[r²SCAN] ZrNiRhCu in Pmmm: elastic constant (C44) = 106 GPa, elastic constant (C55) = 102 GPa, elastic constant (C66) = 82.5 GPa